First-principles data

Q: What does perturbation theory (r2SCAN) give for ScYSe$_{3}$ (space group Pnma) (temperature: 600, bands: hse06, carriers: electrons, doping: 19)?
A: The high-frequency dielectric constant ε$_{∞}$ used in the AMSET calculation is 8.6.